First-principles data

Compound; Space group; Theory; Result
Li3Mg2Cr3O8; No. 22; r²SCAN+U; "maximum local magnetic moment 2.43 μ_B; spontaneous magnetization 0.00 T; lowest energy among non-FM spin configurations, referenced to FM -32 meV per magnetic atom"
Mn4CoSb4; No. 187; DFT (r2SCAN); "maximum local magnetic moment 3.95 μ_B; spontaneous magnetization 1.05 T; unsigned degree of spin polarisation at EF 8 %; lowest energy among non-FM spin configurations, referenced to FM 17 meV per magnetic atom"